DFT results

[DFT (r2SCAN)] crystalline Pt3Ti on amorphous HfO2 (remark: a learned potential made the glass; this method failed its lab check): effective work function = 4.535 eV